DFT results

We ran GLLB-SC on SrCaSnPbTe4 (P2/m, no. 10) (+2% [010] uniaxial strain) and found that its conduction-band effective mass is 0.24 m_0.
We ran GW (G₀W₀@r²SCAN) on CsRbLa2O4 (P-6m2, no. 187) and found that its calculated energy band gap is 4.39 eV.
When FeRu4In5 (P4/mmm, no. 123) (P = 10 GPa) is calculated with DFT-PBEsol, the DOS near EF (about ±0.2 eV) is 1.081 states/eV per atom, the spin polarisation in the vicinity of the Fermi level is -26.60 % and the largest on-site spin moment is 1.938 μ_B.
Experiment gives MgSiO3 (Pbca) a band gap of 8.8 eV (enstatite, 300 K, normal-incidence specular reflectance). When MgSiO3 orthopyroxene is calculated with DSH, the calculated Eg (direct) is 8.794 eV.
When Nb8Al (I4/mmm, no. 139) is calculated with DFT (r2SCAN), the density is 7.985 g/cm^3, the mean distance to the closest neighbouring atom is 2.829 Å, the a is 9.765 Å, the c is 3.360 Å and the average of the 8 shortest interatomic distances from the Al site is 2.831 Å.
When La2Ni3MnGe4 (P-4m2, no. 115) is calculated with PET-OMat-S (machine-learned potential), the bulk modulus K is 96 GPa.
We ran SevenNet-l3i5 (machine-learned potential) on YRu (Pm-3m, no. 221) (-0.75% [111] uniaxial strain) and found that its E_strained − E_unstrained is 0.159 meV per atom and its σ_uniaxial (tensile > 0) is -0.339 GPa.
When C2H6Zn (P21/c, no. 14) (P = 4 GPa) is calculated with rVV10, the reciprocal of the direction-averaged inverse hole effective mass is 1.647 m_0.
We ran PBEsol0 on TiSn3S8 (R-3m) (+2% biaxial strain in the (11-20) plane, other dimensions held) and found that its calculated Eg (direct) is 2.079 eV.
We ran MACE-MPA-0 (machine-learned potential) on VWMoMn (P42/mmc) (+1% uniaxial strain along [001], other dimensions held) and found that its E_strained − E_unstrained is 1.974 meV per atom and its σ_uniaxial (tensile > 0) is 4.370 GPa.
When Cr4Mn3Ru (Pmmm, no. 47) is calculated with MACE-MPA-0 (machine-learned potential), the frequency of the lowest Γ-point optical mode (negative values denote imaginary frequencies) is 67.35 cm⁻¹.
When SrSn2Te3 (Immm, no. 71) is calculated with DFT (LDA), the polycrystalline transverse sound velocity is 2.007 km/s and the θD^el is 208.9 K.
When Ge7Si (Cm, no. 8) (+2.25% strain along [100], no Poisson relaxation) is calculated with DFT (r2SCAN), the mean distance to the closest neighbouring atom is 2.444 Å, the minimum first-shell distance around Si is 2.423 Å and the distance from Si to its farthest first-shell neighbor is 2.440 Å.
We ran BLYP on FeCo2Rh (Pnma, no. 62) (remark: doubtful: it includes the strain energy of another functional's geometry) and found that its ΔE relative to I-4m2 is 17.45 meV per atom.
We ran MACE-MPA-0 (machine-learned potential) on KU2Te6 (Immm, no. 71) and found that its bulk modulus K is 29 GPa.
When Na2CaBe2F8 (R-3m, no. 166) is calculated with PBE0, the calculated energy band gap is 10.11 eV.
We ran r²SCAN+D3(BJ) on C26H16Se2 (P2/c, no. 13) and found that its density is 1.726 g/cm^3, its mean distance to the closest neighbouring atom is 1.190 Å, its a is 18.86 Å, its b lattice parameter is 6.233 Å, its c is 8.149 Å and its angle between the a and c axes of the conventional cell is 102.4 °.
When GeH3Cl (Cmc21, no. 36) (P = 2 GPa) is calculated with r²SCAN+D3(BJ), the volume per atom is 13.7 A^3/atom.
When Ge2TeSe (P4/mmm) (+1% uniaxial strain along [110]) is calculated with rev-vdW-DF2, the volume per atom is 25.0 A^3/atom.
We ran DFT-PBEsol on BaHfSb2O8 (C2/m, no. 12) and found that its conduction-band effective mass is 0.45 m_0.
We ran SevenNet-0 (machine-learned potential) on NbRu2Fe (P4/mmm, no. 123) and found that its elastic stiffness constant C44 is 58.03 GPa, its Poisson's ratio (Hill) is 0.426, its longitudinal acoustic velocity (polycrystalline average) is 4.795 km/s, its polycrystalline transverse sound velocity is 1.717 km/s and its θD^el is 238.2 K.
We ran EAM (force field) on Pt3Cu3Al2 (Pmmm, no. 47) (remark: doubtful: it relaxed to a cell whose proportions differ from the given one's by over 8%; without LO-TO splitting) and found that its highest optical phonon frequency at Γ is 301 cm⁻¹.
When V3MoCo3Al (P-6m2, no. 187) is calculated with PET-OMat-S (machine-learned potential), the frequency of the lowest Γ-point optical mode (negative values denote imaginary frequencies) is -34.84 cm⁻¹.
We ran DFT (r2SCAN) on Mg2LaTaO6 (R-3) (+1% uniaxial strain along [11-20]) (remark: doubtful) and found that its conduction-band effective mass is 1.23 m_0.
We ran hybrid DFT (HSE06) on orthorhombic GeS (Pnma, no. 62) (+1.8% [010]/[001] shear strain) (remark: doubtful) and found that its extinction coefficient k at 589 nm is 0.025.
When FeGa4Al (I4/mcm, no. 140) is calculated with MACE-MPA-0 (machine-learned potential), the formation energy from the elements is -0.16 eV atom⁻¹.
When Fe7Sn7F34 (C2/m, no. 12) (in the unit cell of Fe7Pb7F34) is calculated with PBEsol+SOC, the net magnetic moment μ is 0.71 μB per atom.
When Ba2SrHf3O9 (P4/mmm) is calculated with DFT-PBEsol, the volume per atom is 14.1 A^3/atom.
When LaPdInGa2 (Imm2, no. 44) is calculated with DFT (r2SCAN), the density is 7.660 g/cm^3, the mean distance to the closest neighbouring atom is 2.672 Å, the a is 4.377 Å, the b lattice parameter is 4.488 Å and the average of the 5 shortest interatomic distances from the Pd site is 2.566 Å.
When Ca2CoCuN2 (Pmmm, no. 47) is calculated with DFT (LDA), the DOS near EF (about ±0.4 eV) is 0.556 states/eV per atom and the largest on-site spin moment is 0.723 μ_B.
We ran DFT (r2SCAN) on Pb2GeTe3 (Immm, no. 71) and found that its volume per atom is 32.1 A^3/atom.
When SnMo3S2Se6 (P3m1) is calculated with r²SCAN+D3(BJ), the formation energy from the elements is -0.57 eV atom⁻¹.